Calculated properties

crystal & system & functional & remark & result \\
\hline
a-Si$_3$N$_4$ with 4.3 F/nm² and 4.3 NH/nm² & surface N atom (bonded to H and Si, and to O of the adsorbate; 0.4 Å below the adsorbate-free surface's top heavy atom) beside reacted O3 (split into O (on N) and O2 (on Si)), coverage = 0.86/nm2 & HSE06 ΔSCF on r2SCAN+rVV10 geometries & its lab check passed, but had no case like this; one small patch, and a learned potential made the glass; the surface is metastable, as it has a lower form; other products may be lower & N 1s BE (vs. E$_{vac}$ of the adsorbate-free surface, one-point calibration to experiment) 405.49 eV; N 1s relative binding energy (substrate line set to zero) 2.58 eV \\
hydroxylated monoclinic ZrO2(-111), with 4.5 bridging OH per nm² & N atom (bonded to N) of intact adsorbed N2O, coverage 0.75 per nm² & r2SCAN ΔSCF on r2SCAN+rVV10 geometries & its lab check passed, but had no case like this; less sure, as electrons probably drifted into a level that the hole pulls down & N 1s BE (vs. E$_{vac}$ of the adsorbate-free surface, one-point calibration to experiment) 406.85 eV \\
bare (001) surface of monoclinic HfO$_2$ & N atom (bonded to 2 C and Si, and to Hf of the surface) of intact adsorbed SiMe2(NMe2)2, coverage = 0.95/nm2 & HSE06 ΔSCF on r2SCAN+rVV10 geometries & its lab check passed, but had no case like this; the surface is metastable, as it has a lower form; a bond of the surface opens & N 1s BE (vs. E$_{vac}$ of the adsorbate-free surface, one-point calibration to experiment) 405.10 eV \\
bare (100)-oriented germanium surface with asymmetric dimers in a primitive (2×2) pattern & N atom (in H3N2; bonded to 2 H and N, and to Ge of the surface) of the adsorbed product of the step N2H4 → NHNH2* + H* (N2H4 dissociates at a bond to H), coverage = 0.78/nm2 & r2SCAN ΔSCF on r2SCAN+rVV10 geometries & the product may have lower forms & N 1s BE (vs. E$_{vac}$ of the adsorbate-free surface, one-point calibration to experiment) 406.04 eV \\
bare AlN(10-10) & surface N atom (bonded to 4 Al; 0.1 Å below the adsorbate-free surface's top heavy atom; one of 2 alike) beside reacted hexafluorobutadiene (split into 3 × F (on Al) and C4F3 (on Al and N)), coverage 1.08 per nm² & HSE06 ΔSCF on r2SCAN+rVV10 geometries & its lab check passed, but had no case like this; other products may be lower & N 1s BE (vs. E$_{vac}$ of the adsorbate-free surface, one-point calibration to experiment) 400.76 eV; N 1s relative binding energy (substrate line set to zero) -0.37 eV \\
α-quartz SiO$_2$(0001) with a geminal silanol surface concentration of 9.7 × 10¹⁴ cm⁻² & N atom (in C4H12N, which has no bond to the surface; bonded to 2 H and 2 C; donating 2 H bonds to O) of reacted HNEt2 (turned into C4H12N (with H from the slab, with no bond to the surface)), coverage = 0.70/nm2 & HSE06 ΔSCF on r2SCAN+rVV10 geometries & its lab check passed, but had no case like this; other products may be lower & N 1s BE (vs. E$_{vac}$ of the adsorbate-free surface, one-point calibration to experiment) 406.79 eV \\